At the r2SCAN level, the (10-11) face of scandium oxide (Sc2O3) (R-3c, #167) (terminated by O over Sc) shows an outward displacement of the outermost O atoms relative to the slab centre of -0.12 Å.
According to r2SCAN, AlMg4(011) surface (Immm, #71) (terminated by Mg over Mg and Al) has an outward displacement of the outermost Mg atoms relative to the slab centre of -0.25 Å.
According to r2SCAN, CuLi2O8W2(101) surface (P-1, #2) (terminated by O over Li) has an outward displacement of the outermost O atoms relative to the slab centre of -0.06 Å.
According to r2SCAN+U, the (010) surface of MnFeO(BO3) (Pnma) (ending in MnFeO(BO3) over MnFeO(BO3)) has an outward displacement of the outermost Mn atoms relative to the slab centre of -0.14 Å, an outward displacement of the outermost Fe atoms relative to the slab centre of -0.20 Å and an outward displacement of the outermost B atoms relative to the slab centre of -0.15 Å.
At the r2SCAN+rVV10 level, the (121) surface of Sr4Te3S (P2/c) (ending in Sr over Sr2Te3S) shows an outward displacement of the outermost Sr atoms relative to the slab centre of -0.17 Å.
At the r2SCAN+U level, double perovskite Ca2FeO6Os(010) surface (P21/c, #14) (terminated by half a plane of O over half a plane of O, Ca, O, FeOs, O, Ca, 2 O, 2 O and Ca) shows an outward displacement of the outermost O atoms relative to the slab centre of -0.16 Å.
At the r2SCAN level, In2OSc6(110) surface (Fm-3m, #225) (terminated by half a plane of Sc over Sc2In2O) shows an outward displacement of the outermost Sc atoms relative to the slab centre of -0.07 Å.
At the r2SCAN level, BiCuO8W2(010) surface (P-1, #2) (terminated by half a plane of BiCu over O) shows an outward displacement of the outermost Bi atoms relative to the slab centre of -0.37 Å and an outward displacement of the outermost Cu atoms relative to the slab centre of -1.13 Å.
At the r2SCAN level, Mg3O6W(11-20) surface (R-3, #148) (terminated by half a plane of Mg over O) shows an outward displacement of the outermost Mg atoms relative to the slab centre of -0.48 Å.
At the r2SCAN level, CoPW(100) surface (Pnma, #62) (terminated by W over Co) shows an outward displacement of the outermost W atoms relative to the slab centre of -0.43 Å.
According to r2SCAN, Ca2N2Ni(110) surface (I4/mmm, #139) (terminated by Ca2N2Ni over Ca2N2Ni) has an outward displacement of the outermost N atoms relative to the slab centre of -0.05 Å, an outward displacement of the outermost Ca atoms relative to the slab centre of -0.05 Å and an outward displacement of the outermost Ni atoms relative to the slab centre of 0.04 Å.
At the r2SCAN level, Ag2C2CaO6(01-18) surface (R-3, #148) (terminated by O over AgO) shows an outward displacement of the outermost O atoms relative to the slab centre of -0.18 Å.